a constant relaxation time in r²SCAN with spin-orbit coupling predicts that monoclinic Ag₂CdSnTeSe₃ (Cm) (temperature: 300) has a Seebeck coefficient without doping at 300 K of -93 μV/K.